DFT results

crystal, symmetry, method, formation energy [eV per atom]
Ho₃ScS₆, R3, r2SCAN+rVV10, -2.34
Mn2SnO6, P42/mnm, r2SCAN+U, -1.83
Ca₃CTe, Pm3̄m, r2SCAN+rVV10, -0.71
Pt₂InSbS₂, P2₁, r²SCAN, -0.57